When Ca2RhGeSn [C2/m] is calculated with PET-MAD-S 1.6 (machine-learned potential), the frequency of the lowest Γ-point optical mode (negative values denote imaginary frequencies) is 63.33 1/cm.
We ran EAM (force field) on PtAu₈ [I4/mmm] and found that its frequency of the lowest Γ-point optical mode (negative values denote imaginary frequencies) is 62.37 1/cm.
We ran PBEsol on BaSr3Zn2 [P4mm] and found that its frequency of the lowest Γ-point optical mode (negative values denote imaginary frequencies) is 32.57 1/cm.
When FrCuAs [C2/m] is calculated with PET-MAD-S 1.6 (machine-learned potential), the frequency of the lowest Γ-point optical mode (negative values denote imaginary frequencies) is 33.31 1/cm.